Simulation summary

orthorhombic BaSr$_{3}$Pd$_{2}$Ag$_{6}$Ga$_{8}$ (Fmm2, #42) / PET-MAD-S 1.6 (machine-learned potential) (remark: doubtful: the cell and its end members may not have kept one structure) / energy of mixing from Ba2PdAg3Ga4 and Sr2PdAg3Ga4 in the P-4m2 structure 0.998 meV/atom